Calculated properties

compound; system; functional; remark; Rh self-force constant along the softest principal axis [eV/Å²]; Rh self-force constant in the principal direction of intermediate stiffness [eV/Å²]; Rh self-force constant along the stiffest principal axis [eV/Å²]
4H-SiC; Rh_Si, polytype 4H, h site of the Si sublattice, defect charge +1; HSE06; from a small supercell, whose images affect the defect strongly; 21.0; 21.0; 21.1